amorphous In-Ga-Zn oxide (In:Ga:Zn = 2:1:1), In atom (bonded to 5 O; to 6 O without the defect; 2.19 Å from the defect) at an O vacancy (charge 0; the missing O was bonded to 3 In and 1 Zn; nearest metals Zn at 1.8 Å, In at 1.9 Å, In at 2.1 Å, In at 2.2 Å and In at 3.6 Å) by r2SCAN meta-GGA (remark: such values missed their lab check, which had only other elements; a learned potential made the glass; includes a lasting rearrangement of the glass) -> quadrupole coupling C_Q of ¹¹⁵In 159 MHz, field-gradient asymmetry η 0.62
clean (0001) facet of Co, reaction EtOH → OEt* + H* (by O-H scission; EtOH = ethanol), 0.84 nm² periodic slab model by rev-vdW-DF2//r2SCAN+rVV10 (remark: r2SCAN+rVV10 missed its lab check on barriers) -> activation barrier (from the adsorbed state) 0.82 eV, transition-state energy (relative to the separated reactants) 0.20 eV
gaseous SiH3Ph by PBE0-D3(BJ) -> Si-H distance (centre to ligand) 1.487 Å, Si-C distance (centre to ligand) 1.867 Å, intrinsic atomic orbital charge on the central Si 0.63 e, Bader charge on the central Si 2.73 e
fully strained Al0.25Ga0.75As on (001) GaAs, model's 12 Al atoms bonded to four As in the Al0.25Ga0.75As in a stack by PBEsol on HSE06 geometries (remark: atoms' shifts narrowly missed their lab check; one small model of the interface; the alloy is an ordered stand-in; the frozen core made Al's shifts 12% off in test molecules) -> mean initial-state Al 2p binding-energy shift (relative to the mean line inside the Al0.25Ga0.75As) 0.00 eV, lowest initial-state Al 2p binding-energy shift (relative to the mean line inside the Al0.25Ga0.75As) 0.00 eV, highest initial-state Al 2p binding-energy shift (relative to the mean line inside the Al0.25Ga0.75As) 0.00 eV
vitreous In2O3, reaction In-O + H2O → In-OH + H-O of one molecule with one In-O bond, one representative bond of length 2.19 Å between the attacked In (bound to 6 O) and the departing O (bound to 4 In, at 98°, 106° and 108° to the bond) by r2SCAN+rVV10 (remark: a learned potential made the glass; other bonds change too; the molecule falls apart with no barrier; the attacked bond doesn't fully break; counted from a lower form of the glass) -> zero-point correction to the reaction energy (from the free gas and the empty glass) 0.11 eV
single Mg adatom on a free-standing pristine 1H-WSe2 monolayer by HSE06+rVV10 on r2SCAN+rVV10 geometries (remark: the same calculation in r2SCAN+rVV10 missed its lab check) -> binding energy (at its deepest site, against the free atom, positive if bound) 0.30 eV, energy relative to the free atom (at the transition state for passing through) 3.44 eV
amorphous InGaZnO4 generated with a cooling rate of 3 K/ps, O atom (bonded to 1 In, 2 Ga and 1 Zn; 2.87 Å from the defect) at an O vacancy holding one H (charge +1; as H on metal; the missing O was bonded to 2 In and 1 Ga; nearest metals Ga at 1.8 Å, In at 2.0 Å, In at 2.4 Å, Zn at 3.2 Å and Zn at 3.3 Å) by HSE06 on r2SCAN geometries (remark: such values missed their lab check; a learned potential made the glass) -> quadrupole coupling C_Q of ¹⁷O -0.92 MHz
isolated neutral B–Nb diatomic system, lowest state found, referenced to the free atoms by scalar-relativistic CCSD(T) (remark: not checked against measurements) -> interaction energy (0.4 Å apart) 857.0 eV, interaction energy (0.45 Å apart) 619.4 eV, interaction energy (0.5 Å apart) 458.8 eV, interaction energy (0.6 Å apart) 266.9 eV, interaction energy (0.7 Å apart) 160.8 eV, interaction energy (0.8 Å apart) 96.56 eV
α-cristobalite SiO2(101) with 4.9 single silanols per nm², reaction Ta-O-H* + HfCl4 → Ta-O-HfCl3* + HCl (next cycle's ligand exchange; following O-H* + TaCl5 → O-TaCl4* + HCl and then O-TaCl4* + H2O → O-TaCl3(OH)* + HCl and then O-TaCl3(OH)* + H2O → O-TaCl2(OH)2* + HCl and then O-TaCl2(OH)2* + H2O → O-TaCl(OH)3* + HCl and then O-TaCl(OH)3* + H2O → O-Ta(OH)4* + HCl; the grafted Ta is bonded to one O and one OH of the surface), 1.63 nm² cell by transition-state theory on r2SCAN+rVV10 (remark: this method missed its lab check on barriers; a higher saddle may lie on the way; the products lie above the transition state) -> log10 of the rate constant of crossing the barrier in s⁻¹ (from the adsorbed state, 100 °C) -0.3, log10 of the rate constant of crossing the barrier in s⁻¹ (from the adsorbed state, 200 °C) 2.5, log10 of the rate constant of crossing the barrier in s⁻¹ (from the adsorbed state, 300 °C) 4.3, log10 of the rate constant of crossing the barrier in s⁻¹ (from the adsorbed state, 400 °C) 5.5
Ba4Bi3 (space group No. 220), geometry optimized at the r²SCAN level by r2SCAN + Boltzmann transport with a constant mean free path (remark: not checked against measurements; without dispersion, so weakly bound layers or chains may lie too far apart) -> transverse orbital magnetoresistance Δρ/ρ (averaged over three axes, with field times mean free path at 100 T nm) 1.4 %, transverse orbital magnetoresistance Δρ/ρ (averaged over three axes, with field times mean free path at 1000 T nm) 26 %, longitudinal orbital magnetoresistance Δρ/ρ (averaged over three axes, with field times mean free path at 100 T nm) 0.73 %, longitudinal orbital magnetoresistance Δρ/ρ (averaged over three axes, with field times mean free path at 1000 T nm) 8.0 %
La,Sc-codoped polar orthorhombic (Pca2_1) Hf0.5Zr0.5O2 with La on 3.12% and Sc on 3.12% of the cation sites and compensating vacancies on 1.56% of the O sites, zero stress, single Hf15Zr15LaScO63 SQS cell, homogeneous polarization switching with polar and spacer layers interchanged by r2SCAN+rVV10 (remark: this method missed its lab check; another path to the same state is lower; real films switch at far lower fields) -> intrinsic coercive field from the path's steepest slope (forward) 16.7 MV/cm, intrinsic coercive field from the path's steepest slope (backward) 14.0 MV/cm
O in fcc Al (at the Σ3 (111)[1-10] coherent twin STGB), interstitial impurity, 1.21 impurity atoms per nm² by r2SCAN meta-GGA (remark: the solute's site lies off the boundary plane) -> shortest O-Al distance 1.86 Å, expansion normal to the boundary, relative to the clean one 0.04 Å